Simulation summary

| compound | system | method | remark | result |
|---|---|---|---|---|
| rupture of the Si–N linkage of Si(NHSiH3)2(OH)–NHSiH3 (a molecular model of silicon nitride) by H3PO4 and H3O⁺ acting together in water | 3 further explicit waters, etchant at 1 mol/L, its parts already together, a second alternative to the lowest path found, associative path | PBE0-D3(BJ)/SMD//B3LYP-D4 | this method missed its lab check; ωB97M-V's Si-N barriers are far below those from measured etch rates | Gibbs free energy barrier at 25 °C (largest rise from the reactants or any preceding minimum) 42.7 kJ/mol |
| OH⁻-induced splitting of the Si–N bond of the water-solvated silicon nitride cluster SiF3-N(SiH3)2 | extra explicit waters: 3, etchant: 1 M, mechanism: associative | DLPNO-CCSD(T)/CBS//B3LYP-D4 plus ωB97M-V/SMD solvation | this method missed its lab check; ωB97M-V's Si-N barriers are far below those from measured etch rates | Gibbs free energy barrier at 25 °C (largest rise from the reactants or any preceding minimum) 93.8 kJ/mol; log10 k (Eyring, per bond, k in s⁻¹, 25 °C, 1 M etchant) -3.6 |
| Si-N bond breaking by 2 HF (aqueous, Si3N4 cluster model Si(OH)3-N(SiH3)2) | microsolvated by 3 additional H2O, c(preassociated etchant) = 1 mol/L, associative path | PBE0-D3(BJ)/SMD//B3LYP-D4 | this method missed its lab check; ωB97M-V's Si-N barriers are far below those from measured etch rates | Gibbs free energy barrier at 25 °C (largest rise from the reactants or any preceding minimum) 66.8 kJ/mol; log10 of the Eyring rate constant per bond (s⁻¹) at 25 °C and 1 M preassociated etchant 1.1 |
| the aqueous cleavage of the Si-O bond of Si(NH2)3-OSiH3 (a cluster model of silicon oxynitride) by acid hydrolysis with H3O⁺ | 3 further explicit waters, etchant at 1 mol/L, associative path | LC-ωPBE-D3(BJ)/SMD//B3LYP-D4 | this method missed its lab check; probably overstates the barrier, as another protonated group would leave first | Gibbs free energy barrier at 25 °C (largest rise from the reactants or any preceding minimum) 107.1 kJ/mol; log10 k (Eyring, per bond, k in s⁻¹, 25 °C, 1 M etchant) -6.0 |
| rupture of the silicon–chlorine bond in Si(OSiH3)2(OH)-Cl (a molecular model of SiO2 with residual chlorine) by the HF2⁻ ion in aqueous medium | 3 additional explicit waters, etchant concentration 1 mol/L, associative mechanism, alternative to the lowest-energy path located | PBE0-D3(BJ)/SMD//B3LYP-D4 | this method missed its lab check | Gibbs free energy barrier at 25 °C (largest rise from the reactants or any preceding minimum) 43.6 kJ/mol |
| aqueous hydrolysis of the silicon model compound Si(OH)3-SiH3 at the Si-Si bond | alternative associative route rather than the lowest found, in neat water with 6 additional explicit waters | ωB97M-V/SMD//B3LYP-D4 | this method missed its lab check | Gibbs free energy barrier at 25 °C (largest rise from the reactants or any preceding minimum) 91.3 kJ/mol |
| aqueous cleavage of the Si-O bond of Si(OSiH3)2(SiH3)-OSiH3 (a cluster model of silicon's native oxide) by OH⁻ | extra explicit waters: 3, etchant: 1 M, mechanism: associative | PBE0-D3(BJ)/SMD//B3LYP-D4 | this method missed its lab check | Gibbs free energy barrier at 25 °C (largest rise from the reactants or any preceding minimum) 49.9 kJ/mol; log10 k (Eyring, per bond, k in s⁻¹, 25 °C, 1 M etchant) 4.1 |
| reaction of the HF2⁻ anion with Si(OSiH3)2F–OSiH3 (model compound for SiO2) that cleaves the Si–O linkage in water | 3 additional H2O treated explicitly, etchant at 1 mol dm⁻³, associative route as a second alternative to the lowest found | LC-ωPBE-D3(BJ)/SMD//B3LYP-D4 | this method missed its lab check | Gibbs free energy barrier at 25 °C (largest rise from the reactants or any preceding minimum) 57.7 kJ/mol |
| acid-hydrolytic rupture of the Si–N linkage of Si(NHSiH3)3-NH2 (a molecular model of silicon nitride) by H3O⁺ in aqueous media | extra explicit waters: 3, etchant: 1 M, mechanism: associative | LC-ωPBE-D3(BJ)/SMD//B3LYP-D4 | this method missed its lab check; ωB97M-V's Si-N barriers are far below those from measured etch rates | Gibbs free energy barrier at 25 °C (largest rise from the reactants or any preceding minimum) 32.9 kJ/mol; log10 k (Eyring, per bond, k in s⁻¹, 25 °C, 1 M etchant) 7.0 |
| the aqueous cleavage of the Ge-Si bond of Ge(SiH3)(OH)2-SiH3 (a cluster model of SiGe) by NH2O⁻ | 3 further explicit waters, etchant at 1 mol/L, associative path | r2SCAN-D4/SMD//B3LYP-D4 | this method missed its lab check; ωB97M-V's barriers for Ge and SiGe are far above those from measured etch rates | Gibbs free energy barrier at 25 °C (largest rise from the reactants or any preceding minimum) 89.1 kJ/mol; log10 k (Eyring, per bond, k in s⁻¹, 25 °C, 1 M etchant) -2.8 |
| oxidation of the Si-Si linkage in Si(OH)3-SiH3 (a molecular model of silicon) in aqueous media with H2O2 as the oxidant | 1 further explicit water, etchant at 1 mol/L, multistep oxidation | ωB97M-V/SMD//B3LYP-D4 | this method missed its lab check | Gibbs free energy barrier at 25 °C (largest rise from the reactants or any preceding minimum) 107.7 kJ/mol; log10 k (Eyring, per bond, k in s⁻¹, 25 °C, 1 M etchant) -6.1; log_10 of the per-bond second-order Eyring rate constant (M⁻¹ s⁻¹) at 25 °C in the dilute limit -6.1 |
| rupture of the Si–Cl bond on acid (H3O⁺) hydrolysis of Si(OH)3-Cl in water | extra explicit waters: 3, etchant: 1 M, mechanism: associative | r2SCAN-D4/SMD//B3LYP-D4 | this method missed its lab check; probably too high, as the hydronium must stay beside the bond | Gibbs free energy barrier at 25 °C (largest rise from the reactants or any preceding minimum) 63.4 kJ/mol; log10 k (Eyring, per bond, k in s⁻¹, 25 °C, 1 M etchant) 1.7 |